Computed values

Formula, Symmetry, Case, Method, Remark, Compression modulus [GPa]
V2Fe, "I4/mmm, #139", with the lattice vectors of V2Ru, PBEsol, -, 137
Rb2MnBr4, "I4/mmm, #139", -, r2SCAN, not the ground state, 19
MgSnN2, "R-3m, #166", -, SevenNet-0 (machine-learned potential), -, 189
MnCu3Te4, "P-43m, #215", -, r2SCAN, doubtful, 31
TiTa2NiSi4, "Pmm2, #25", -, PET-OMat-S (machine-learned potential), -, 160
YLuAg4O8, "I-4, #82", -, SevenNet-l3i5 (machine-learned potential), -, 138
KScSeTe, "R3m, #160", -, PET-MAD-S 1.6 (machine-learned potential), -, 29
Sr2InBi5, "I4/mmm, #139", -, r2SCAN, -, 42
Ti5Zn2Al, I4/mmm, -, r2SCAN, -, 118
Ga3InN2As2, Pm, -, MACE-MPA-0 (machine-learned potential), -, 67
Pt3AuSb8, "R-3, #148", -, PET-MAD-S 1.6 (machine-learned potential), -, 90
NbNi2Al3, "P4/mmm, #123", -, PBEsol, -, 166
SrCaNI, R-3m, -, PBEsol, -, 51
TiCoIrAl, "P4222, #93", -, r2SCAN, -, 200
Cu2SnTe3, Imm2, at 2 GPa, r2SCAN, -, 61
Ti3SiB, "Cmcm, #63", -, SevenNet-l3i5 (machine-learned potential), -, 134
Mo7Co, "R-3m, #166", -, r2SCAN, not the ground state, 255
Mo3Si5Ge, "C2, #5", -, PBEsol, -, 214
C8H12S4, "P-1, #2", -, r2SCAN+D3(BJ), -, 10
TaWV2S8, P3m1, -, rVV10, -, 54
Cd3STe2, P3m1, -, Stillinger-Weber (force field), -, 48
PtCu3Al6, "P3m1, #156", -, PET-OMat-S (machine-learned potential), -, 109
Nb3Si5C8, P3m1, -, PET-OMAD-S (machine-learned potential), -, 198
Rh3Co4Ni, Pm, -, SevenNet-l3i5 (machine-learned potential), -, 234